[r2SCAN] GeSSe, atomically thin sheet: E_vac − E_CBM = 5.8 eV
[r2SCAN] SnBi2Te4, atomically thin sheet: E_vac − E_CBM = 4.3 eV